Calculated properties

4H-carborundum, Si_C–F_i complex, 4H polytype, charge 0, spin 1/2, on the hexagonal site of C, about Cs symmetry, nucleus: Si with 1 F at 1.90 Å and 4 Si at 2.18 to 2.24 Å, part of the defect and with the most spin by r2SCAN on HSE06 geometries (remark: this charge is never the stable one) → site spin magnetisation (Voronoi-cell integration) 0.223 electrons
AlF2(H2O)-OAl(OH)2(H2O) (Al2O3 cluster model), second transition state of Al-O bond cleavage by H2O2 in aqueous solution, O-O bond of the H2O2 kept, 3 further explicit waters, etchant at 1 mol/L, a path on which the metal first binds the new group; at this point: 2 H transfers by B3LYP-D4/C-PCM → imaginary-mode frequency ν_i (magnitude) 249 cm^-1
otherwise H-covered Ge(001)-2×1, reaction Br* + H* → HBr(g) (recombinative desorption) at neighbouring atoms of two dimers in one row (Ge-Br and Sn-H), 2.56 nm² cell by r2SCAN+rVV10 → ΔE_ZPE of the reaction, with the products at infinite separation -0.05 eV
As2Se3 glass, one H2O molecule, lowest-energy site in one cell, centered 3.02 Å from the nearest atom of the pristine glass, shortest contact H–Se 2.50 Å by r2SCAN on r2SCAN+rVV10 geometries (remark: not checked against measurements; a learned potential made the glass) → solution energy E_sol (gas-phase reference, negative = bound) -0.42 eV
germanium [Fd-3m], ordered substitutional alloy with Ti occupying 1/16 of the Ge sites, cell formula Ge15Ti, SG F-43m, charge 0, shear plane (111), shear direction [11-2], other σ_ij = 0 by r2SCAN → true stress in shear at 1.4% strain 0.47 GPa, true stress in shear at 3.5% strain 1.16 GPa, true stress in shear at 7% strain 2.23 GPa, true stress in shear at 10.5% strain 3.17 GPa, true stress in shear at 14% strain 3.93 GPa, true stress in shear at 17.5% strain 4.49 GPa
regular Si-Ge bond near the interface of SiO2 on Ge(001), 0.2 Å into the amorphous SiO2 from interface 2, total charge +1, reaction: Si-H-Ge → Si-Ge + H on a nearby anion by r2SCAN + harmonic transition-state theory (remark: one path at one site in one model; an end point may not be fully relaxed; more than one step, with one saddle converged; only H's modes are counted; no tunnelling; not checked against measurements) → forward H/D kinetic isotope effect at 125 °C 1.9, forward H/D kinetic isotope effect at 400 °C 1.6
gaseous V(CF3)Cl3, name: trichloro(trifluoromethyl)vanadium by binary-encounter-Bethe (BEB) theory on Hartree-Fock orbitals with an ωB97M-V threshold (remark: not checked against measurements) → ionization rate constant K_iz for Maxwellian electrons at T_e = 2 eV 1.2e-16 m³/s
amorphous In-Ga-Zn oxide (In:Ga:Zn = 1:2:1), Ga atom (bonded to 4 O; 3.74 Å from the defect) at an O vacancy holding two H (charge 0; as two H on metals; the missing O was bonded to 1 In, 1 Ga and 1 Zn; nearest metals Zn at 1.8 Å, Ga at 2.1 Å, In at 2.6 Å, Ga at 3.1 Å and Ga at 3.2 Å) by LAK on r2SCAN geometries (remark: such values missed their lab check; a learned potential made the glass) → ⁷¹Ga QCC (C_Q) 17.6 MHz
initially bare Nb(110), after adsorbing 4.3 O per nm², 0.92 nm² cell by RPBE//r2SCAN+rVV10 (remark: r2SCAN+rVV10 missed its lab check on level shifts) → work function 4.06 eV, change in work function from the unmodified surface -0.32 eV
Fe monomer on Mg(0001) by RPBE (remark: the same calculation in r2SCAN+rVV10 missed its lab check on metal adatoms) → adsorption energy relative to the free atom (negative = bound) -1.872 eV
bixbyite diindium trioxide [Ia-3], Os_In, In site surrounded by 6 O atoms averaging 2.19 Å away, m_tot(q = +3) = 2 μB, m_tot(q = +2) = 3 μB, q = +2 not in its ground-state configuration by HISS → generalized coordinate change ΔQ, charge states +3/+2 2.59 amu^½ Å, max. atomic displacement, +3/+2 0.16 Å
alpha-Al2O3 [R-3c], N on O's site next to interstitial Cu, charge +3, spin 3/2, about C1 symmetry, nucleus: N with 1 Cu at 1.93 Å and 4 Al at 1.96 to 2.27 Å, part of the defect and with the most spin by PBEsol on HSE06 geometries (remark: the sign means little, as η is near 1) → ¹⁴N NQCC -3.80 MHz
additional iridium atom in the amorphous GeS2 matrix, net charge +1, mean of the cells by r2SCAN (remark: a learned potential made the glass; the guest binds to a flaw of the glass in some cells) → Bader charge on the iridium (Ir) atom before migration 0.04 e, net magnetic moment (spin) before the hop 0.0 Bohr magnetons, d_NN(Ir) in the initial state of migration 2.34 Å, network deformation energy of the glass in the initial configuration of the diffusion hop 2.75 eV
GeSe2 glass, one NH3 molecule by PBE0-D3(BJ) on r2SCAN+rVV10 geometries (remark: not checked against measurements; a learned potential made the glass; in some cells a lower path may be missing, or the top is approximate, as no saddle converged, or one of the path's saddles is unconfirmed, so the barrier may be too low) → median permeation activation energy E_P (5 cells, maximum along the most favorable pathway through the glass, measured from the free gas) 0.23 eV
In-doped GaN (P63mc, 2.78% of Ga sites substituted, 1.2×10²¹ cm⁻³), periodic neutral impurities, r2SCAN lattice of the undoped host, spin-orbit coupling neglected by r2SCAN (remark: not checked against measurements) → doped-to-undoped conduction band velocity ratio at the filling level for one electron per dopant, corrected for supercell band folding 0.99, Bloch spectral weight of the unfolded CB where E_F would lie if each dopant donated one electron 98 %, In character of the CB (at E_F for 1 e⁻ per dopant) 3.1 %, replaced-atom character of the undoped conduction band at the energy corresponding to a filling of one electron per dopant 1.0 %
Si dangling bond (backed by two Si and one O) near the interface of SiO2 on Si(001) under 1.5% biaxial compression, 0.7 Å into the Si from interface 2, total charge 0, reaction: Si• + H2 → Si-H + H by HSE06 (remark: one path at one site in one model; the released atom ends up bonded, not free; this method missed its lab check) → E_IS − E(DB⁰) − E(H2, gas) 0.63 eV, energy of the transition state with respect to the neutral dangling bond plus free H2 1.06 eV, final-state energy on the reaction path, measured from the unreacted neutral dangling bond and isolated H2 0.64 eV